CH$_{2}$OH(a) → HCHO(a) + H(a) on the Ru(10$\bar{1}$1) facet was studied in rev-vdW-DF2 (remark: this method missed its lab check), where its forward activation barrier from the adsorbed reactant equals 0.61 eV.